DFT results

formula & space group & functional & result \\
\hline
HgNa$_{6}$F$_{12}$ & R$\bar{3}$ & HSE06 & largest sphere-integrated Hg moment magnitude 0.59 Bohr magnetons; largest sphere-integrated F moment magnitude 0.34 Bohr magnetons \\
PtK$_{5}$O$_{2}$Te & P4/mmm & HSE06 & largest sphere-integrated Pt moment magnitude 0.42 Bohr magnetons; largest sphere-integrated O moment magnitude 0.21 Bohr magnetons \\
MoBaCsF$_{6}$ & Imma & HSE06 & largest sphere-integrated Mo moment magnitude 1.72 Bohr magnetons \\
TaTiNiO$_{6}$ & P4$_{2}$nm & HSE06 & largest sphere-integrated Ni moment magnitude 0.93 Bohr magnetons \\
TlCr2PaO8 & C2/m & HSE06 & largest sphere-integrated Cr moment magnitude 0.75 Bohr magnetons \\
VCl3·6H2O & P21/c & HSE06 & largest sphere-integrated V moment magnitude 1.55 Bohr magnetons \\
Ni$_{4}$ZnO$_{5}$ & C2/m & HSE06 & largest sphere-integrated Ni moment magnitude 1.69 Bohr magnetons \\
Cs3Cr2I9 & P63/mmc & HSE06 & largest sphere-integrated Cr moment magnitude 3.18 Bohr magnetons \\
Ni$_{2}$TeO$_{6}$ & P4$_{2}$/mnm & HSE06 & largest sphere-integrated Ni moment magnitude 1.08 Bohr magnetons \\
Mn$_{4}$OF$_{6}$ & P6$_{3}$mc & HSE06 & largest sphere-integrated Mn moment magnitude 4.15 Bohr magnetons \\
Cr$_{2}$InCs$_{3}$Cl$_{9}$ & P$\bar{3}$m1 & HSE06 & largest sphere-integrated Cr moment magnitude 3.57 Bohr magnetons \\
yttrium chromate(V) & I4$_{1}$22 & HSE06 & largest sphere-integrated Cr moment magnitude 0.79 Bohr magnetons \\